Compound, Space group, System, Method, Density of states within about 0.2 eV of the Fermi level [states/eV per atom], Energy relative to the unstrained cell [meV/atom], Shear stress [GPa]
BaIn4Sb2, C2/m, "[001], [010] shear strain component = +2.25%", DFT (PBEsol), 0.306, 1.050, 0.478